Computed values

crystal & space group & theory & result \\
\hline
orthorhombic Sr-Ni-Pt-In compound Sr$_{2}$NiPtIn$_{4}$ & Amm2 & r2SCAN & Ni–In nearest-neighbor distance 2.67 angstrom; Pt–In nearest-neighbor distance 2.79 angstrom; Sr–Ni nearest-neighbor distance 3.05 angstrom; Sr–Pt nearest-neighbor distance 3.09 angstrom \\
Ti₄InSiC₂ & P-6m2 & r2SCAN & shear modulus μ 115 GPa; elastic modulus 276 GPa; Poisson ratio (ν) 0.20; volumetric mass density 5.34 g/cm3; bulk modulus of elasticity 153 GPa; universal elastic anisotropy index 0.00 \\